1. amorphous In-Ga-Zn-O (In:Ga:Zn = 3:1:1), O atom (bonded to 2 In, 1 Ga and 1 Zn; 3.11 Å from the defect) at an O vacancy (charge 0; the missing O was bonded to 2 In and 2 Zn; nearest metals In at 1.7 Å, Zn at 2.1 Å, In at 2.2 Å, Zn at 2.6 Å and Ga at 3.2 Å): r2SCAN meta-GGA (remark: not checked against measurements; a learned potential made the glass; with the core hole its sign may differ) initial-state chemical shift of the O 1s binding energy from its mean in the defect-free film 0.26 eV, O 1s BE shift (initial state only, same atom, defective minus pristine) 0.05 eV
2. amorphous In-Ga-Zn-O (In:Ga:Zn = 1:2:1), O atom (bonded to 1 In, 1 Ga and 1 Zn; 2.65 Å from the defect) at interstitial H (charge -1; as H on metal; nearest metals Ga at 1.7 Å, In at 2.1 Å, In at 2.4 Å, Zn at 2.8 Å and In at 3.0 Å): r2SCAN meta-GGA (remark: not checked against measurements; a learned potential made the glass; usually not the lowest form at this charge; includes a lasting rearrangement of the glass; without the cell's charged background, about 0.2 eV higher per unit of positive charge; with the core hole its sign may differ) initial-state chemical shift of the O 1s binding energy from its mean in the defect-free film -0.19 eV, O 1s BE shift (initial state only, same atom, defective minus pristine) -0.14 eV